First-principles data

formula  system  method  smallest of the three carbon vibration frequencies in the rigid-lattice approximation [cm-1]  middle of the three vibrational frequencies of C (host atoms fixed) [cm-1]  vibrational wavenumber of C in the frozen host (highest of its three modes) [cm-1]
ferromagnetic Co(0001) with subsurface interstitial C  2.1 C atoms/nm², lowest-energy site 2.15–4.3 Å below the surface  rev-vdW-DF2  641  643  667
atomic C on the Mo(111) surface  1.9 C atoms/nm², most stable site  rev-vdW-DF2  357  483  499
C_ad on NiSi(010) (mixed Ni/Si termination)  b < a < c setting, C coverage 1.7 nm⁻², lowest-energy site  rev-vdW-DF2  377  484  824